Calculated properties

r²SCAN on HSE06 geometries predicts that Ti at the Si position complexed with a N vacancy defect in beta-silicon nitride (charge 0, spin 1/2, on the N site with 3 Si at a mean 1.73 Å, about Cs symmetry, nucleus: N with 3 Si at 1.73 to 1.75 Å, 3.51 Å from the atom with the most spin, mean of 2 alike) has a C$_Q$(¹⁴N) of -2.31 MHz and a spin density integrated over the atom's Voronoi cell of 0.022 electrons. PBEsol ΔSCF on r²SCAN geometries gives P at the Si position complexed with a F interstitial in zincblende Si$_{0.5}$Ge$_{0.5}$ (an ordered alloy, charge 0, atom: P with 4 Ge at 2.37 to 2.45 Å and 1 F at 2.57 Å, part of the defect) (remark: such values missed their lab check, which had only other elements; one k-point can split like atoms by about 0.3 eV) a P 2p BE shift referenced to the phosphorus-on-germanium defect with charge +1 of -0.60 eV. LAK on r²SCAN geometries predicts that an H atom (neighbours In at 1.90 Å (which has 5 O), In at 1.98 Å (4 O); nearest O at 2.52 and 2.56 Å) at interstitial H (charge -1; as H on metal; nearest metals In at 1.9 Å, In at 2.0 Å, Ga at 3.2 Å, Ga at 3.3 Å and In at 3.3 Å) in amorphous In-Ga-Zn oxide (In:Ga:Zn = 2:1:1) (remark: such values missed their lab check, which had only other elements; a learned potential made the glass; usually not the lowest form at this charge; the sign means little, as η is near 1) has a ²H quadrupolar coupling constant (C_Q) of 0.032 MHz and an asymmetry η$_Q$ of the quadrupole coupling tensor of 0.97. scalar-relativistic LDA gives a free pair of neutral boron and hafnium atoms (lowest electronic state found, head-on collision, vs. center-of-mass energy) (remark: not checked against measurements; lacks spin-orbit coupling, which matters here) a minimum approach distance at an energy of 1 eV of 1.460 Å, a minimum approach distance at an energy of 3 eV of 1.386 Å, a minimum approach distance at an energy of 10 eV of 1.231 Å, a minimum approach distance at an energy of 30 eV of 1.036 Å, a minimum approach distance at an energy of 100 eV of 0.812 Å and a minimum approach distance at an energy of 300 eV of 0.607 Å. scalar-relativistic MP2 predicts that a free pair of neutral selenium and zirconium atoms (lowest electronic state found, head-on collision, vs. center-of-mass energy) (remark: not checked against measurements) has a minimum approach distance at an energy of 3000 eV of 0.4446 Å. PBE0-D3(BJ)//ωB97X-D3(BJ) gives an intermediate of the gas-phase ligand exchange TaI5 + AlH3 → TaHI4 + AlH2I (singlet, with both the old and the new bonds) (remark: not checked against measurements) a relative enthalpy at 298 K (vs. separated reactants) of -141.2 kJ/mol. RPBE on rescaled r²SCAN geometries gives a freestanding (110) thin film (t = 0.7 nm) of titanium aluminide (P4/mmm, No. 123) (5-atomic-layer film, symmetric Al termination, indexed in the four-atom cell setting) (remark: this method missed its lab check on elements' work functions) a work function Φ of 3.97 eV. ωB97X-D3(BJ) gives the reactant complex of the gas-phase oxidative addition MoCp(CO)(NO) + H2O → MoHCp(OH)(CO)(NO) (multiplicity: singlet) an O-H bond length (bond that breaks during the reaction) of 0.97 Å, a MBO of the O–H bond that breaks in the reaction of 0.96, a molybdenum–oxygen distance for the bond that the reaction forms of 2.27 Å, a MBO(Mo–O) for the bond formed during the reaction of 0.34, a molybdenum–hydrogen distance for the bond that the reaction forms of 2.74 Å and a MBO(Mo–H) for the bond formed during the reaction of 0.00. hybrid DFT (HSE06) predicts that an O interstitial complexed with an O interstitial in cubic indium oxide (global-minimum configuration found for each charge state) (remark: the pair may not be bound; the supercell may bias an open shell's anisotropy; not checked against measurements) has an ε(+2/+1) − E$_{VBM}$ at ΔV/V = -1.5% (hydrostatic) of 0.695 eV, an ε(+2/+1) − E$_{VBM}$ at ΔV/V = +1.5% (hydrostatic) of 0.693 eV, a defect level (+2/+1) above E$_v$ with -2% biaxial strain in the (001) plane, in the energetically preferred orientation of 0.802 eV, a defect level (+2/+1) above E$_v$ with +2% biaxial strain in the (001) plane, in the energetically preferred orientation of 0.719 eV, an ε(+2/+1) − E$_{VBM}$ for the lowest-energy orientation under [110] uniaxial stress at -1% strain of 0.695 eV and an ε(+2/+1) − E$_{VBM}$ for the lowest-energy orientation under [110] uniaxial stress at +1% strain of 0.687 eV. HSE06 on r²SCAN+rVV10 geometries predicts that HfO$_2$:(Sc,F) in the polar Pca2₁ phase, 12.5% cation-site Sc and 6.25% anion-site F (all stresses relaxed to zero, one SQS model Hf$_{28}$Sc$_4$O$_{60}$F$_4$, homogeneous (not domain-wall) switching with polar and spacer layers swapped) (remark: another path to the same state is lower) has a theoretical band gap (at the transition state) of 6.62 eV. HSE06 on r²SCAN geometries predicts that a Zn atom (bonded to 4 O; to 5 O without the defect; 3.99 Å from the defect) at interstitial H (charge -1; as H on metal; nearest metals Zn at 1.6 Å, In at 1.9 Å, Zn at 2.4 Å, Zn at 2.7 Å and In at 2.8 Å) in amorphous indium zinc oxide with an atomic In:Zn ratio of 1:1 (remark: such values missed their lab check; a learned potential made the glass; usually not the lowest form at this charge; the sign means little, as η is near 1) has a zinc-67 quadrupolar coupling C_Q of 18.2 MHz. B2GP-PLYP-D3(BJ)//ωB97X-D3(BJ) gives the gas-phase dissociative ionization e⁻ + EtOH → OEt + H⁺ + 2 e⁻ (parent molecule: ethanol) (remark: this method's mean absolute error is over its lab check's limit; a structure keeps a stray imaginary mode) a thermochemical reaction threshold ΔE(0 K) of 17.89 eV. PBEsol ΔSCF on r²SCAN geometries predicts that a substitutional As atom complexed with a substitutional Sn atom in silicon (charge +1, atom: Si with 3 Si at 2.35 to 2.36 Å and 1 As at 2.40 Å, 2.4 Å from the defect) (remark: such values missed their lab check; one k-point can split like atoms by about 0.3 eV; the frozen core may make Si's shifts 10 to 20% too large) has an E$_B$(Si 2p) − E$_B$(Si 2p, perfect crystal) of 0.71 eV. harmonic transition-state theory on r²SCAN+rVV10//rev-vdW-DF2 gives CF$_3$C(O)$_2$CHC(O)CF(O)O(ads) → CF$_3$C(O)$_2$CHC(O)CFO(ads) + O(ads) on the Cu(111) surface (remark: the same calculation in rev-vdW-DF2 missed its lab check on barriers) a log10(k$_f$/s⁻¹) at 200 °C of 10.3, a log10(k$_f$/s⁻¹) at 300 °C of 10.7, a log10(k$_f$/s⁻¹) at 400 °C of 11.1 and a log10 of the reverse rate constant in s⁻¹ at 300 °C, per site at unit coverages of 6.0. ωB97M-V/SMD//B3LYP-D4 with 12 explicit outer waters and a learned potential's vibrations gives the aqueous conversion of [CdCl2(OH)(H2O)2]⁻ (trigonal bipyramidal, singlet) to [CdCl2(OH)(H2O)3]⁻ (octahedral, singlet) (balanced by liquid water) (remark: not checked against measurements; unsure by about 10 kJ/mol) a standard-state Gibbs free energy change (25 °C) of 1.0 kJ/mol. DFT (r2SCAN) predicts that ZnO (wurtzite), Na content 16.7% and Al content 16.7% of cation sites (fully relaxed, one Zn$_{32}$Na$_8$Al$_8$O$_{48}$ SQS, uniform switching through the layered hexagonal (P6_3/mmc) structure) (remark: not checked against measurements) has a polarisation switching barrier of 78.0 meV per formula unit, a reaction energy of polarization switching, E$_{final}$ − E$_{initial}$, without dopant rearrangement of -3.8 meV per formula unit and a switched charge density along c divided by two (P$_s$) of 82.2 μC cm⁻².